With r2SCAN+rVV10, we obtain for AsBrCd2 in #10 a volume of 28.5 Å³/atom.

Calculations on Zn5Te4Se in P3m1 with r2SCAN+rVV10 yield a net moment of 0.00 μB/atom.

With DFT-r2SCAN, we obtain for Ti5Al8B26 in P6/mmm a shear modulus of 146 GPa and a Young's modulus of 357 GPa.

With DFT-r2SCAN, we obtain for C3Hf4 in #12 a net moment of 0.00 μB/atom.